Simulation summary

Formula, Space group, Case, Method, Result
α-GaPO4, -, -, "at 0 K, r2SCAN", largest linear electro-optic coefficient at constant strain 0.70 pm/V; clamped n³r along the optimal direction 2.9 pm/V; max. n³r^S/ε (ε parallel to the field) 0.52 pm/V
orthorhombic BiBO3, Pnma, -, r2SCAN meta-GGA, total magnetic moment per atom 0.00 Bohr magnetons per atom
trigonal TlLaCd2Se4, P-3m1, -, r2SCAN+rVV10, CBM effective mass 0.18 m_e
orthorhombic SrSnS3, Pnma, -, r2SCAN meta-GGA, larger of the average electron and hole effective masses 1.02 m_e
SrIF, P4/nmm, -, HSE06 hybrid DFT, calculated smallest direct gap 5.47 eV
rhombohedral TlSmSe2, R-3m, carriers: both, "a model fitted to full electron-phonon transport (PBEsol, on bands fitted to HSE06's)", "peak directionally averaged thermoelectric power factor for electrons, predicted by a model fit to full matrix elements 15 μW/(cm K²); optimised power factor S²σ for hole doping (directional mean, model calibrated on full matrix elements) 3.5 μW/(cm K²)"
hexagonal Ca(OH)Cl, P63mc, -, r2SCAN+rVV10, mean atomic volume 15.6 Å³/atom
RbMg2As2H, I4mm, -, r2SCAN meta-GGA, calculated smallest direct gap 1.49 eV